DFT results

Formula; Symmetry; Method; Result
MgPt3O6; Cmmm, orthorhombic; HSE06 hybrid DFT; "calculated least direct gap 1.41 eV; density 10.61 g/cm³; energy above competing phases -59 meV/atom"
Na2C2; I41/acd, tetragonal; HSE06 hybrid DFT; calculated least direct gap 4.81 eV